DFT results

According to r2SCAN+rVV10, the 2×1-reconstructed Si<sub>0.5</sub>Ge<sub>0.5</sub>(100) surface, one H per dimer atom, after 0.8 H per square nanometre are replaced by Br (1.23 nm^2 surface supercell) (remark: one random arrangement of the alloy) has an initial mean Bader charge of surface Si later bonded to 1 added Br of 0.76 e, a mean net atomic charge (Bader) after modification, surface Si with 1 added Br neighbours of 0.60 e, a ⟨d⟩ before modification (intact back bonds to Ge and Si, surface Si receiving 1 added Br) of 2.389 angstrom and a mean bond distance ⟨r⟩ after surface treatment for the surviving backbonds to Ge and Si of a surface Si atom with 1 newly attached Br of 2.387 angstrom.